Simulation summary

DFT-LDA run on LaCoPO (lanthanum cobalt oxyphosphide) (P4/nmm), (100) slab, 7.8 Å film finished: work function = 3.85 eV
r²SCAN run on PbI2 (lead iodide), Ag substituting for Pb in a sheet, 1 in 12 finished: work function = 6.43 eV